DFT results

| compound | symmetry | system | functional | result |
|---|---|---|---|---|
| AgBi5S8 | F-43m | - | r2SCAN+rVV10 | E_f -0.35 eV/atom |
| Mg2AlCr3S8 | R-3m | - | r²SCAN | E_f -1.30 eV/atom |
| Mn5Ge3 | P63/mcm | - | r²SCAN | G-modulus 62 GPa; tensile modulus 155 GPa |
| Hf2Ge | I4/mcm | (211) surface | r²SCAN | E_vac − EF 4.20 eV |
| LuZnGaO4 (100) surface | C2/m | - | the study of adsorption in HSE06 (starting from r2SCAN's structures) | HSE06 ΔE_ads(F) 2.313 eV |
| Ho3Pt4Al4 | Immm | - | r2SCAN+rVV10 | G-modulus 35 GPa; tensile modulus 96 GPa |
| Ga2GeS | I-42d | - | HSE06 | computed bandgap energy 1.57 eV |
| D88 Zr5Si3 (10-12) surface | - | - | PBEsol | surface energy per unit area 2.00 J/m2 |
| Sc5Si4 | Pnma | - | r²SCAN | average energy of a set of vacancies 1.49 eV |
| SrCoO2 | Cmcm | - | r²SCAN | largest atomic magnetic moment 0.74 Bohr magnetons; magnetization 0.00 T; min(E_non-FM) − EFM -6 meV per magnetic atom |
| CeNi2Ga | Pnma | - | r2SCAN+rVV10 | average volume per atom 16.1 Å3/atom |
| BiIn3Te4 (100) surface | I4/mmm | - | r2SCAN+rVV10 | E_vac − EF 4.44 eV |
| GaSn16(BF4)7F28 | Cm | - | r2SCAN+rVV10 | E_f -2.71 eV/atom |
| Co3Sn2 (02-21) surface | R-3m | - | r²SCAN | surface energy per unit area 1.16 J/m2 |
| LaSn5 | Pmma | - | r2SCAN+rVV10 | bulk modulus K 55 GPa |
| Ba16Al31BO64 | P1 | - | r²SCAN | average volume per atom 14.7 Å3/atom |